r2SCAN predicts that Pd6Sb2P (P-62m) has an unscreened plasma energy of the conduction electrons of 4.51 eV, a position of the lowest plasmon resonance of 16.24 eV, a −ε_1/ε_2 at 633 nm of 0.17, an absorptance averaged over the solar spectrum in the opaque limit of 40 %, a daylight transmittance of a 10 nm film of 26 % and a width of the hyperbolic region of 0.00 eV.
r2SCAN predicts that La2Pd5P2 (P4/mmm) has an interband ε_2 at 3 eV of 10 and an interband ε_2 at 5 eV of 9.9.
r2SCAN gives Ba12SrAu6 (Im-3) a Ba-site V_zz of -3.32 ×10²¹ V/m², a Ba quadrupolar asymmetry parameter η_Q of 0.62, a Ba quadrupolar coupling constant C_Q (absolute value) of 19.0 MHz, a highest zero-field quadrupole resonance frequency of the Ba nuclei of 10.1 MHz and a Sr-site V_zz of 0.00 ×10²¹ V/m².
r2SCAN predicts that LaYPt4 (F-43m) has a formation energy from the elements of -1.2 eV/atom.
r2SCAN predicts that Zr5GaBi3 (P63/mcm) has a Bader partial charge averaged over Zr sites of 1.09 e, a Bader partial charge averaged over Ga sites of -1.25 e and a Bader partial charge averaged over Bi sites of -1.41 e.
r2SCAN predicts that La3ONSe2 (C2/m) has an electron effective mass along [010] of 0.48 mₑ, a m_e* at 16° from [101] of 1.6 mₑ and a m_e* at 10° from [10−1] of 2.2 mₑ.
r2SCAN predicts that Ti2NbGa4 (I4/mmm) has an absorption cross section per unit volume of a small sphere in water from 400 to 700 nm of 12 μm²/μm³ and an absorption cross section per unit volume of a small sphere in water from 700 to 1350 nm of 5.0 μm²/μm³.
r2SCAN + spin-orbit coupling gives C18H12CrF6 (P-1) a valence-band spin-splitting energy of 0.00 meV, a valence-band linear Rashba/Dresselhaus spin-splitting coefficient of 0.00 eV Å, a CB spin splitting of 0.00 meV and a spin-splitting coefficient α_CB of 0.00 eV Å.
r2SCAN predicts that Ni4Zn3In (R-3m) (remark: elastically unstable) has a C11 of 258 GPa, a C12 of 121 GPa, a C13 of 104 GPa, a C33 of 241 GPa, a C44 of 33.5 GPa and a C14 of -51.3 GPa.
r2SCAN gives CrIr (Pmma) an absolute value of the spin moment μ_S at the Cr site (SOC included) of 2.38 Bohr magnetons.
r2SCAN predicts that Rb2HfH6 (Ama2) has an E_coh with spin-orbit coupling of 2.77 eV/atom.
r2SCAN predicts that DyNi10Si2 (P4/nmm) has a C11 of 310 GPa, a C12 of 98.6 GPa, a C13 of 136 GPa, a C33 of 326 GPa, a C44 of 72.3 GPa and a C66 of 82.9 GPa.
r2SCAN gives La2IrSi2 (C2/m) a real part ε_1 of the complex permittivity for 633 nm light of 1.5 and an imaginary part of the dielectric constant at a wavelength of 633 nm of 16.
r2SCAN predicts that LiEu2Al(CN2)4 (C2/c) has a C 2p electron count per atom (filled states) of 1.9, a carbon 2p band centre (filled states only, valence band top at zero) of -7.82 eV, a N 2p electron count per atom (filled states) of 4.0 and a nitrogen 2p band centre (filled states only, valence band top at zero) of -6.39 eV.
r2SCAN+rVV10 predicts that UBr3Cl (C2/m) has an electron effective mass of 3.80 mₑ.
r2SCAN+rVV10 gives La2Se2S (Ibam) a c-axis hole mass m_h,c of 0.29 mₑ and an a-axis hole mass m_h,a of 13 mₑ.